Calculated properties

ωB97X-D3(BJ) predicts that the transition state of the gas-phase protolysis NiCp2 + CH3CH2OH → Ni(CH3CH2O)Cp + CpH (triplet path) has a modulus of the imaginary frequency ω‡ of 962 cm^-1, a total Hirshfeld charge of the reactant 1 fragment of 0.09 e and a spin density summed over the first reactant's atoms of 1.90.
ωB97X-D3(BJ) predicts that the transition state of the gas-phase reaction Mo(N(CH3)2)4 + Si(NH2)4 → Mo(N(CH3)2)3(NH2) + Si(NH2)3(N(CH3)2) (singlet path, step 1 of 2; second reactant: a molecular model of an amino group; surface modeled: silicon nitride) has a modulus of the imaginary frequency ω‡ of 89 cm^-1 and a total Hirshfeld charge of the reactant 1 fragment of -0.10 e.
ωB97X-D3(BJ) predicts that the TS of the protolysis Ru(NH2)2F3(g) + NH3(g) → Ru(NH2)3F2(g) + HF(g) (along the doublet reaction coordinate) has a modulus of the imaginary frequency ω‡ of 430 cm^-1, a total Hirshfeld charge of the reactant 1 fragment of -0.12 e and a spin density summed over the first reactant's atoms of 1.00.
ωB97X-D3(BJ) predicts that the transition state for the gas-phase ligand-exchange reaction WOF4 + Ga(CH3)3 → WO(CH3)F3 + Ga(CH3)2F (singlet-state reaction) has a modulus of the imaginary frequency ω‡ of 74 cm^-1 and a total Hirshfeld charge of the reactant 1 fragment of -0.27 e.